Sc6SnSi2Te3 (C2/m) by PBEsol (remark: doubtful: it relaxed to a cell whose proportions differ from the given one's by over 8%) → density of states within about 0.4 eV of the Fermi energy 0.321 states/eV per atom, polycrystalline shear modulus in the Voigt-Reuss-Hill approximation 36.56 GPa, E_Hill 93.54 GPa, maximum phonon frequency at Γ (simulation cell) 314.3 1/cm, mixing enthalpy with respect to R-3m Sc2SiTe and R-3m Sc2SnTe 6.254 meV per atom, Poisson's ratio (Voigt–Reuss–Hill average) 0.279
KAg2SbSe4 (I-42m), -1% biaxial strain in the (100) plane by r2SCAN → volume per atom 29.5 A^3/atom
HfZr4S3Se7 (P3m1), +3% uniaxial strain along [11-20] by r2SCAN+D3(BJ) → average strain perpendicular to the loading direction -0.599 %
SrRuTeO6 (P312), -0.8% uniaxial strain along [0001] by HSE06 → lowest optical-branch frequency at the BZ center (negative for an imaginary mode) 121.7 1/cm
ZrRhAu2 (P4/mmm) by BEEF-vdW → lowest optical-branch frequency at the BZ center (negative for an imaginary mode) 79.02 1/cm
In3AlAsSb3 (P3m1) by PBEsol → density of states within about 0.2 eV of the Fermi energy 0.039 states/eV per atom, polycrystalline shear modulus in the Voigt-Reuss-Hill approximation 22.71 GPa, E_Hill 58.80 GPa, single-crystal elastic constant C11 79.96 GPa, single-crystal elastic constant C12 35.29 GPa, single-crystal elastic constant C13 25.98 GPa
cubic barium silicide, -1.2% biaxial strain in the (001) plane by SOGGA → calculated electronic band gap 0.00 eV [measured: unstrained BaSi2 (phase not stated): band gap 1.3 eV (indirect, approximate)]
Ba4CuPdO6 (C2/m) by PBEsol (remark: without LO-TO splitting) → ω_max(Γ) 484 1/cm